Calculated properties

r²SCAN+rVV10 run on h-BN-like AlN with 41.7% Sc substitution on the cation sublattice, layers constrained to be planar, clamped to the wurtzite phase's (0001) plane at +3% biaxial strain, one quasi-random Al28Sc20N48 cell (remark: not checked against measurements) finished: lattice constant a = 3.407 Å, lattice constant c = 4.369 Å